DFT results

r2SCAN+rVV10 predicts that the reaction O-SiMe2Cl* + O3 → O-SiMeCl(OOOMe)* (oxidant's insertion; following O-H* + SiMe2Cl2 → O-SiMe2Cl* + HCl; the grafted Si is bonded to one O of the surface) on α-cristobalite SiO2(101) with 4.9 single Si-OH groups per nm² (1.63 nm² supercell) (remark: not checked against measurements; one determinant describes ozone poorly) has an activation energy from the adsorbed state of 0.79 eV, a transition-state energy relative to the separated reactants of 0.69 eV, an activation energy of the reverse reaction of 3.55 eV and an overall barrier height, largest energy difference between any state and a later, higher one of 0.79 eV.
r2SCAN+rVV10//rev-vdW-DF2 predicts that SiH2Cl2 adsorbed on Ru/Si-terminated CsCl-type RuSi(110) precovered with 3.1 PF3 per nm² (supercell area of 0.97 nm²) (remark: the same calculation in rev-vdW-DF2 missed its lab check on clean surfaces; it may split as it lands; an adsorbed state may be short-lived) has a change in adsorbate binding energy from the clean surface (positive = weakened, negative = strengthened) of 0.48 eV.
r²SCAN predicts that a T4-type C adatom (directly above a second-layer C) with a dangling bond backed by three Si, near nitrided SiO2 on the polar faces of 4H-SiC (0.5 Å into the amorphous SiO2 from interface 1, the Si face, (0001), of 4H-SiC against nitrided SiO2, total charge +1, reaction: C-H → bare C + H in a nearby bond) (remark: one path at one site in one model; a route with other bond changes is lower; the bonds that change differ from those named; an end point may not be fully relaxed; more than one step, with one saddle converged; the same calculation in HSE06 missed its lab check) has an activation barrier in the forward direction of 2.53 eV.
ωB97M-V//ωB97X-D3(BJ) predicts that the gas-phase dissociation Fe(CO)3(thf)⁻ → Fe(CO)2(thf)⁻ + CO (thf: tetrahydrofuran) (remark: not checked against measurements; spin-contaminated; a ground state's spin is unsure) has a dissociation energy (T = 0 K) of 1.72 eV.
RPBE//rev-vdW-DF2 predicts that SiH2CH3 adsorbed on Si-terminated PtSi(011) (axes b < a < c) precovered with 5.1 F per nm² (1.58 nm² cell) (remark: the same calculation in rev-vdW-DF2 missed its lab check on clean surfaces) has a formation energy relative to CH4(g), SiH4(g) and H2(g) of 0.69 eV and a change in adsorbate binding energy from the clean surface (positive = weakened, negative = strengthened) of 0.92 eV.
RPBE//r2SCAN+rVV10 gives the etch step HBr(g) → Br (held as an anion, near the surface but with no covalent bond to it) + H (on 1 O) (HBr splitting its H-Br bond, starting over Ta and O) on Ta2O5 (amorphous, OH surface density 4.7/nm²) (cell area 1.27 nm²) (remark: not checked against measurements; one patch of a glass that a learned potential made; the surface is metastable, as it has a lower form) an adsorption energy E_ads before reaction (negative = exothermic) of 0.08 eV and an energy of the product state with respect to the non-interacting reactants of -0.36 eV.
r2SCAN on HSE06 geometries gives C on N's site next to P on Si's site in Si2N2O in Cmc21 (charge +1, spin 1/2, about C1 symmetry, nucleus: C with 1 P at 1.73 Å and 2 Si at 1.83 to 1.84 Å, part of the defect and with the most spin) a Voronoi spin population of the atom of 0.768 electrons.
r2SCAN+rVV10 predicts that Ir(100) + 10.2 Cl/nm² (adsorbed on the bare surface) (1.18 nm² supercell) (remark: from a provisional projection) has a mean ICOHP of the intact Ir–Ir back bonds before modification, for surface Ir bonded to 1 Cl of the added atoms of -1.62 eV and a mean ICOHP of the intact Ir–Ir back bonds after modification, for surface Ir bonded to 1 added Cl of -1.55 eV.
rev-vdW-DF2//r2SCAN+rVV10 gives the ligand transfer F* + SOCl2 → Cl* + SOFCl, which hands Cl to a top La atom (originally bonded to 9 F) on LaF3(0001) (1.33 nm² cell) (remark: not checked against measurements) an E_ads before reaction (negative = bound) of -0.61 eV, a ΔE_rxn (separated reactants → separated products) of -0.09 eV, a ΔE_rxn (separated reactants → adsorbed products, before desorption) of -0.46 eV and a desorption energy (E_des) of the gas-phase product of 0.37 eV.
RPBE predicts that 3-atom Mg cluster on the unpassivated (001) surface of β-Mo2N-type tetragonal W2N (lowest-energy geometry found, no chemical reaction with the support) (remark: the same calculation in r2SCAN+rVV10 missed its lab check; the surface is metastable, as it has a lower form) has an average adatom–adatom binding energy per atom of the cluster, isolated-adatom reference (positive = attractive) of 0.22 eV, an energy required to detach a single atom from the cluster onto the bare surface as an isolated adatom of 0.40 eV, a formation energy per metal atom (reference: bulk metal) of -0.31 eV and a binding energy per atom relative to free atoms (positive = bound) of 1.65 eV.
DD-PBE0 on HSE06 geometries predicts that Zr(Hf)–Y(Hf) in monoclinic hafnia in P2_1/c (charge 0, spin 1/2, about C1 symmetry, nucleus: Zr with 7 O at 1.99 to 2.26 Å, part of the defect, 3.72 Å from the atom with the most spin) (remark: the sign means little, as η is near 1) has a ⁹¹Zr quadrupole coupling constant CQ of -28.6 MHz.
r2SCAN+rVV10 gives the reaction CBr4(g) → CBr3* + Br* (dissociative adsorption; CBr3 goes to the P atom and Br to the In atom) at two bonded surface atoms (bare In and bare P) on clean InP(110) (1.47 nm² cell) a new C-P bond length in the product of 1.87 Å and a new Br-In bond length in the product of 2.52 Å.